DFT results

ordered Ge₀.₈₇₅Si₀.₁₂₅ (space group R3, #146), As_Si defect, on 1 of 4 sublattice sites
functional: PBEsol+D3(BJ)
density of states within about 0.4 eV of the Fermi level: 0.233 states/eV per atom

CsScBr₂Cl (space group Cmmm, #65), +2.25% biaxial strain in the (110) plane
functional: PBEsol
density of states within about 0.4 eV of the Fermi level: 0.549 states/eV per atom